According to optB86b-vdW on r2SCAN geometries, Ge impurity in hexagonal MoP (space group P-6m2, No. 187) (rich limits set by the pure elements or spontaneous vacancies, ignoring other compounds) (remark: the same calculation in r2SCAN missed its lab check) has an activation energy for P-vacancy-mediated diffusion at equilibrium under Mo-rich conditions, referenced to the most stable site of 3.64 eV and an activation energy for P-vacancy-mediated diffusion at equilibrium under P-rich conditions, referenced to the most stable site of 5.01 eV.